First-principles data

Crystal & Symmetry & System & Method & Remark & Result \\
\hline
a-InZnO (In:Zn = 1:1) & - & Zn atom (bonded to 4 O at 1.95 to 2.04 Å), defect-free quenched configuration #5 & LAK on r²SCAN geometries & such values missed their lab check; a learned potential made the glass & zinc-67 quadrupolar coupling C_Q 18.0 MHz \\
additional C atom in a-TiN & - & single cell, lowest-energy configuration, local environment Ti (2.10, 2.12, 2.13, 2.15, 2.20, 2.28 Å) & DFT (r2SCAN) & a most stable site has a host atom moved to another place, and a lower one may have been missed; a learned potential made the glass & vibration frequency of the softest of the three carbon modes in a static host 459 1/cm; second-highest of the three vibrational frequencies of C in the frozen host 546 1/cm; ν$_{max}$ of the three C modes (host fixed) 638 1/cm \\
diamond cubic Si & Fd-3m & Se on Si's site next to interstitial F, charge 0, spin 1/2, about Cs symmetry, nucleus: Si with 1 F at 1.62 Å and 3 Si at 2.32 to 2.33 Å, 4.44 Å from the atom with the most spin & PBEsol on HSE06 geometries & probably depends on the cell's size; sensitive to the k-mesh; the isotropic part lacks core polarization & ²⁹Si isotropic hyperfine coupling constant -14.3 MHz; axial spin-dipolar term b of the ²⁹Si A-tensor (A∥ = a$_{iso}$ + 2b) -1.25 MHz \\
Ni$_2$Si & #62 & interstitial Ru ($\mathrm{Ru_{i}}$) & PBEsol on r²SCAN geometries & not checked against measurements; it pushes an atom of Ni off its site & dissolution energy of Ru, referenced to bulk Ru 3.25 eV \\
three-coordinated Si dangling-bond site (all three neighbours O) near the interface of SiO$_2$ on a Si(001) substrate, interface model 2 & - & 2.6 Å into the amorphous SiO2 from interface 1, total charge +1, reaction: Si-H → bare Si + H on a nearby anion & hybrid DFT (HSE06) & one path at one site in one model; the products have a lower arrangement; this method missed its lab check & FS energy w.r.t. neutral passivated site + h⁺ at E$_{VBM}$(Si) 3.01 eV \\
bond-breaking step that turns adsorbed SiCl$_2$I into adsorbed SiCl$_2$ plus iodine adatom on Co/Si-terminated CoSi$_2$(110) & - & - & optB88-vdW//rev-vdW-DF2 & not checked against measurements & reaction energy relative to isolated adsorbed species, without coadsorbate interactions 0.01 eV \\
Al2O3 on In0.5Ga0.5As(110) & - & As atom (bonded to 2 Ga at 2.44 to 2.47 Å and 1 In at 2.63 Å; 1.6 Å from the defect's centre; 0.6 Å into the In0.5Ga0.5As from the interface) at an As dangling bond (backed by two Ga and one In) with added F (charge -2; 1.7 Å into the In0.5Ga0.5As from the interface) in a stack & r²SCAN ΔSCF on HSE06 geometries & atoms' shifts narrowly missed their lab check; one small model of the interface; the alloy is an ordered stand-in; the passivant doesn't stay bonded at the defect; the defect has rebonded away from its first site & As 3d CLS vs. the mean BE in the defect-free In$_{0.5}$Ga$_{0.5}$As interior -0.84 eV \\
amorphous In-Ga-Zn oxide (In:Ga:Zn = 2:3:1) & - & In atom (bonded to 5 O; 3.47 Å from the defect) at an O vacancy (charge 0; the missing O was bonded to 1 In, 1 Ga and 1 Zn; nearest metals In at 1.8 Å, Ga at 2.0 Å, Zn at 2.2 Å, In at 3.3 Å and In at 3.5 Å) & DFT (r2SCAN) & not checked against measurements; a learned potential made the glass; includes a lasting rearrangement of the glass; with the core hole its sign may differ & initial-state chemical shift of the In 1s binding energy from its mean in the defect-free film 0.06 eV; In 1s binding energy shift in the initial-state approximation, relative to the same atom without the defect -0.06 eV \\
Hf(HF)NF2 adsorbed on Hf/N-terminated HfN(100) & - & - & rev-vdW-DF2 & - & net QTAIM charge on the adsorbate -0.89 e; work function shift on adsorption at 1 adsorbate per 1.03 nm² 0.41 eV; highest harmonic vibrational frequency of the adsorbate 3182 1/cm \\
the reaction Si3H8* → SiH3SiH2* + SiH3* on Ni/Si-terminated NiSi(010) (axes b < a < c) & - & - & r²SCAN+rVV10//rev-vdW-DF2 & not checked against measurements; an adsorbate has partly split; a pose with a barely broken bond is lower & reaction energy relative to isolated adsorbed species, without coadsorbate interactions -1.30 eV \\
amorphous In-Zn oxide (In:Zn = 1:2) & - & O atom (bonded to 4 Zn; 3.79 Å from the defect) at interstitial H (charge -1; as a hydroxyl; nearest metals Zn at 2.5 Å, Zn at 2.6 Å, Zn at 2.6 Å, In at 2.7 Å and In at 2.7 Å) & HSE06 on r²SCAN geometries & such values missed their lab check; a learned potential made the glass; it may ionize in a larger cell; metals trap two of the electrons, and in HSE06 such forms are almost never as stable as charge +1; includes a lasting rearrangement of the glass; the sign means little, as η is near 1 & C_Q(¹⁷O) 2.66 MHz \\
beta-Ga$_2$O$_3$ & #12 & Al on the Ga site paired with Be on the Ga site ($\mathrm{Al_{Ga}}$–$\mathrm{Be_{Ga}}$), charge 0, spin 1/2, on the Ga site with 4 O at a mean 1.84 Å and the Ga site with 6 O at a mean 2.00 Å, about C1 symmetry, nucleus: O with 1 Be at 2.01 Å and 2 Ga at 2.08 Å, with the most spin & hybrid DFT (HSE06) & - & principal component of A(¹⁷O) with the smallest absolute value 81.8 MHz; intermediate-magnitude principal value of the ¹⁷O hyperfine tensor 82.8 MHz; principal component of A(¹⁷O) with the largest absolute value -318 MHz; core-polarization contribution to the ¹⁷O isotropic hyperfine coupling constant 115 MHz \\
α-Al$_2$O$_3$ & #167 & Y on the Al site paired with Zr on the Al site ($\mathrm{Y_{Al}}$–$\mathrm{Zr_{Al}}$), charge 0, spin 1/2, about C3 symmetry, nucleus: O with 3 Al at 1.83 to 1.98 Å and 1 Zr at 2.05 Å, 2.05 Å from the atom with the most spin, mean of 3 alike & DD-PBE0 on HSE06 geometries & - & isotropic ¹⁷O hyperfine constant A$_{iso}$ -0.58 MHz; anisotropic part b of the ¹⁷O hyperfine interaction (A∥ = a$_{iso}$ + 2b) -2.77 MHz; atomic spin population (Voronoi partitioning) 0.031 electrons \\
a-InGaO (In:Ga = 1:2) & - & Ga atom (neighbours O at 1.79, 1.82 and 1.84 Å; H at 1.63 Å; nearest metal In at 3.06 Å; 1.63 Å from the defect) at interstitial H (charge -1; as H on metal; nearest metals Ga at 1.6 Å, In at 1.9 Å, Ga at 2.9 Å, Ga at 3.3 Å and In at 3.6 Å) & HSE06 ΔSCF on r²SCAN geometries & not checked against measurements; a learned potential made the glass; usually not the lowest form at this charge; without the cell's charged background, about 0.2 eV higher per unit of positive charge & gallium 2p core-level binding energy minus its mean value in the film without defects -0.57 eV \\
cubic BAs & #216 & interstitial C ($\mathrm{C_{i}}$), most stable configuration on the diffusion path & hybrid DFT (HSE06) & not checked against measurements & minimum principal component of the elastic dipole tensor for q = 0 (positive = expansive) -2.5 eV; intermediate eigenvalue of the elastic dipole tensor in charge state 0 (positive for lattice expansion) 9.3 eV; elastic dipole tensor, max. principal value (q = 0, > 0 for expansion) 26.9 eV \\
bixbyite Dy$_2$O$_3$ & - & Nb on the Dy site ($\mathrm{Nb_{Dy}}$), at the 8a Wyckoff position with 6 O nearest neighbours, average distance 2.28 Å & hybrid DFT (HSE06) & - & free-to-bound emission linewidth at room temperature (hole capture in charge state +1) 0.69 eV \\
self-supporting (101)-cut sheet of tetragonal anatase (I41/amd) TiO$_2$ made up of 6 layers of cations & - & unpassivated slab, 2×1 in-plane supercell, 2 Sc in place of Ti and 1 missing O per 39 Å², dopants in the second cation plane & r²SCAN+rVV10 & not checked against measurements; the k-mesh can miss a band edge & ionisation energy at the face closer to the dopants 7.15 eV; IP (far surface) 7.68 eV; E$_{vac}$ − E$_{CBM}$ at the surface near the dopants 4.51 eV; electron affinity of the far surface 5.04 eV; computed energy band gap (counting any surface states) 2.6 eV \\
the reactant complex of the gas-phase abstraction W((CH3)3CN)2(N(CH3)2)2 + H → W(CH3C(CH2)(CH3)N)((CH3)3CN)(N(CH3)2)2 + H2 & - & doublet & ωB97X-D3(BJ) & - & length of the C–H bond that is cleaved in the reaction 1.10 Å; MBO(C–H) for the bond broken during the reaction 0.96; hydrogen–hydrogen distance for the bond formed by the reaction 3.26 Å; Mayer bond index for the H-H bond formed by the reaction 0.00 \\
gaseous TiCl2I & - & name: dichloroiodotitanium & G0W0@ωB97X-D3(BJ)//ωB97X-D3(BJ) & not checked against measurements & E$_B$ of occupied level 7 (numbered from the HOMO, degenerate levels grouped) 12.7 eV; E$_B$ of occupied level 8 (numbered from the HOMO, degenerate levels grouped) 13.2 eV; E$_B$ of occupied level 9 (numbered from the HOMO, degenerate levels grouped) 13.7 eV; E$_B$ of occupied level 10 (numbered from the HOMO, degenerate levels grouped) 13.7 eV; E$_B$ of occupied level 11 (numbered from the HOMO, degenerate levels grouped) 21.0 eV; E$_B$ of occupied level 12 (numbered from the HOMO, degenerate levels grouped) 24.8 eV \\
CH$_3$ adsorbed on the Ru(0001) surface precovered with 2.9 × 10^14 CH$_2$CHCH$_2$/cm² & - & slab area 1.02 × 10⁻¹⁴ cm² per cell & RPBE//rev-vdW-DF2 & the same calculation in rev-vdW-DF2 missed its lab check on clean surfaces & adsorption energy ΔE$_{ads}$ (exothermic negative) -1.39 eV; ΔE$_{ads}$ relative to the clean surface (positive = weaker adsorption) 0.39 eV \\
Si substituting for Zr in amorphous ZrB$_2$ & - & sample mean, one value per site & DFT (r2SCAN) & not checked against measurements; a learned potential made the glass; some hops end in hardly any well; sites were chosen for an easy hop of the host's atom & migration energy for exchange with a neighbouring Zr vacancy 0.57 eV \\
VN & #187 & In solute, element-rich limits at μ$_i$ = μ$_i$(pure element) or where a vacancy formation energy reaches zero, other compounds neglected & RPBE on r²SCAN geometries & not checked against measurements; a structure wasn't relaxed in its final electronic state & activation energy for interstitial diffusion at equilibrium under V-rich conditions, referenced to the most stable site 10.33 eV; activation energy for interstitial diffusion at equilibrium under N-rich conditions, referenced to the most stable site 12.27 eV \\
rutile GeO$_2$ & - & Al on the Ge site paired with interstitial H ($\mathrm{Al_{Ge}}$–$\mathrm{H_{i}}$), charge 0, C1 symmetry, local vibrational mode: the 4th highest of 4, in a phonon gap & DFT (r2SCAN) & its lab check passed, but had no case like this; may lie within the host's longitudinal optical band & harmonic frequency 487 1/cm \\
added Fe atom in a-SiCN:H (H content 39 at.%) & - & charge state +2, E$_F$ at midgap, averaged over the lowest-energy site of each cell & PBEsol on r²SCAN geometries & not checked against measurements; the glass is a bond-switching model; the glass settled further in some cells & dissolution energy relative to bulk Fe 4.35 eV; incorporation energy relative to an isolated Fe atom -1.30 eV \\
wurtzite Al$_{0.67}$Sc$_{0.33}$N with 2.08% Si on the cation sublattice and 2.08% C on the anion sublattice & - & fully relaxed, single Al$_{31}$Sc$_{16}$SiCN$_{47}$ SQS & r²SCAN+rVV10 & - & d$_{mean}$(C), bond length 1.966 Å \\
reaction Rh(cod)(Cp)* → Rh(cod)* + (Cp)* on Rh(211) precovered with 11.2 H per nm² & - & 1.78 nm² cell, cod: 1,5-cyclooctadiene & harmonic transition-state theory on optB88-vdW//rev-vdW-DF2 & the same calculation in rev-vdW-DF2 missed its lab check on clean surfaces' barriers; an adsorbate's ring lies on the surface, and has nearly left its metal; the barrier may be too high, as the path starts above the reactants' lowest state; may be too fast, as any rise to the separated fragments isn't counted & log10(k$_f$/s⁻¹) at 200 °C 2.2; log10(k$_f$/s⁻¹) at 300 °C 4.0; log10(k$_f$/s⁻¹) at 400 °C 5.2 \\
a-SiO$_2$ (4.1 OH/nm²) & - & band of the O-H stretch of hydrogen-bonded OH bonded to Mo and Si (one mode per cell) at the reacting site before the step O-H* + O-MoOCl3* → (O)2MoOCl2* + HCl (earlier: MoOCl4 binds at O-H and loses Cl as HCl), computational cell 1.5 nm² in area & rev-vdW-DF2 & such values missed their lab check in r2SCAN+rVV10; one small patch, and a learned potential made the glass & harmonic vibrational frequency 3332 1/cm \\
a free-standing (001) film of 6 cation layers cut from monoclinic (P21/c) ZrO2 & - & 2×1 cell, bare, doped with 2 Nd for Zr and 1 O vacancy per 54 Å² cell, dopants in the middle layers & r²SCAN+rVV10 & not checked against measurements; the doped film is only metastable; the k-mesh can miss a band edge; 4f levels left out & ionization energy of the surface with the higher vacuum level 8.13 eV; ionisation energy I measured to the lower of the slab's two vacuum levels 7.57 eV; EA (higher-vacuum-level surface) 4.49 eV; electron affinity (E$_{vac}$ − E$_C$), lower-E$_{vac}$ surface 3.93 eV; computed energy band gap (counting any surface states) 3.6 eV \\
clean anatase-TiO$_2$(101) slab & - & C atom (bonded to 2 H, O and C) of intact adsorbed EtOH, at a coverage of 0.86/nm² & PBEsol ΔSCF on r²SCAN+rVV10 geometries & - & C 1s core-level binding energy (CLBE, from the surface's pre-adsorption vacuum level, aligned to one measured peak) 292.08 eV \\
gaseous 2-C5F8 & - & name: octafluoro-2-pentyne & binary-encounter-Bethe (BEB) theory on G0W0 levels//ωB97X-D3(BJ) & not checked against measurements & electron impact energy at maximum σ$_{ion}$ 113 eV \\
clean Si$_{0.5}$Ge$_{0.5}$(001)-(2×1) surface of a layer commensurate with the silicon lattice (−2.0% in-plane strain) & - & reaction Sn (adatom) + Si (top layer) → Sn (top layer) + Si (adatom) (an adatom's exchange into the top layer), slab model with a 2.36 nm² lateral cell & transition-state theory on r²SCAN+rVV10 & not checked against measurements; a structure isn't fully relaxed; one random arrangement of the alloy & log10(k/s⁻¹) at 400 °C 0.6; log10(k/s⁻¹) at 600 °C 3.4; log10(k/s⁻¹) at 800 °C 5.2; log10(k/s⁻¹) at 1000 °C 6.4 \\
S substituting for Ni at the coincidence interface of Si-terminated NiSi2(111) with N-terminated TiN(111) & - & one solute atom per 0.88 nm², matched at 7:12 surface cells, rotated by 10.9°, TiN strained by -2.8% and -2.8% & DFT (r2SCAN) & this method missed its lab check; an idealized interface, with no sites tried inside the TiN; the fracture surfaces are metastable; the conductor would break within itself first & Rice-Wang embrittlement energy per solute atom, signed negative for embrittlers and positive for cohesion enhancers, solute ending up on the NiSi$_2$ fracture surface -2.73 eV; segregation-induced change in W$_{sep}$ per unit area (solute staying on the NiSi$_2$ fracture surface) -0.50 J/m² \\